DFT results

| Compound | Space group | Case | Theory | Remark | Result | measured |
|---|---|---|---|---|---|---|
| Ti$_{2}$GaC MAX phase (11$\bar{2}$0) | - | 4.6 Å film | r2SCAN+SOC | doubtful: it includes the strain energy of another functional's geometry | γ$_{surf}$ 2.5 J m-2 | - |
| Li$_{2}$SrSe$_{2}$ (11$\bar{2}$0) | P$\bar{3}$m1 | 12.9 Å film | TPSS | - | IP 4.8 eV | - |
| V$_{10}$Co (001) | C2/m | 11.1 Å film | HSE | - | electronic density of states near the Fermi level (within about 0.2 eV) 0.683 states/eV per atom | - |
| Co$_{4}$ZnGa$_{3}$ | R$\bar{3}$m | - | PBEsol+DMFT | - | largest long-lived d-shell local moment in the paramagnetic state 0.126 μB; largest instantaneous d-shell moment m$_{inst}$ 1.363 μB; quasi-particle mass in units of the bare band mass 1.462 | - |
| TaNbC$_{2}$ (100) | P4/nmm | 6.3 Å film | GGA-PBEsol | - | work function 4.2 eV | - |
| CoVO4 | Cmcm | (110) surface, 13.5 Å film | HISS | doubtful | electron affinity χ 3.7 eV | - |
| Zn$_{2}$STe | R3m | As dopant on a S site (As$_{\mathrm{S}}$) (site 1 of 2), 1 in 8 | MACE-MPA-0 (machine-learned potential) | - | energy of substitution 1.3 eV | - |
| zinc-blende aluminum nitride | - | - | DD-RSH-CAM | - | calculated widest band gap in the vicinity of the Fermi level 5.601 eV; calculated energy gap between occupied and unoccupied states 5.601 eV | band gap 5.34 eV (zinc blende, indirect) |